{"formula": "GeV3O9", "sg": "Cc", "xc": "r²SCAN+U", "mass per unit volume [g/cm³]": 3.57, "formation energy ΔEcp relative to the most competing phases [meV per atom]": 59}